{"formula": "ordered Hf0.5Ti0.5N(100) surface", "sg": "P4/nmm", "case": "film thickness 9.4 Å", "xc": "PET-OMAD-S (machine-learned potential)", "surface energy σ [J/m^2]": 2.77}
{"formula": "rhodium silicide(001) surface", "sg": "P21/c", "case": "film thickness 10.2 Å", "xc": "MS2", "remark": "doubtful: it includes the strain energy of another functional's geometry", "surface energy σ [J/m^2]": 1.74}
{"formula": "MnGaSn(100) surface", "sg": "P4/nmm", "case": "film thickness 6.1 Å", "xc": "MACE-MPA-0 (machine-learned potential)", "surface energy σ [J/m^2]": 0.84}
{"formula": "InAl5(010) surface", "sg": "C2/m", "case": "film thickness 9.1 Å", "xc": "MACE-MPA-0 (machine-learned potential)", "surface energy σ [J/m^2]": 0.87}
{"formula": "IrBi2(010) surface", "sg": "P21/c", "case": "film thickness 13.6 Å", "xc": "r2SCAN+SOC", "remark": "doubtful: it includes the strain energy of another functional's geometry", "surface energy σ [J/m^2]": 0.81}
{"formula": "Zn2SO(110) surface", "sg": "P4/mmm", "case": "film thickness 9.5 Å", "xc": "GGA-PBEsol", "surface energy σ [J/m^2]": -0.08}
{"formula": "alpha-cristobalite silica(001) surface", "case": "film thickness 5.1 Å", "xc": "DFT-LDA", "surface energy σ [J/m^2]": 2.29, "measured": "SiO2 (amorphous): mean surface energy = 0.259 J/m² (296 K, surface enthalpy, dried precipitated silica gel, heat of solution calorimetry)"}
{"formula": "CoNiGeSi(110) surface", "sg": "Pmm2", "case": "film thickness 4.4 Å", "xc": "r2SCAN meta-GGA", "remark": "doubtful: it includes the strain energy of another functional's geometry", "surface energy σ [J/m^2]": 1.11}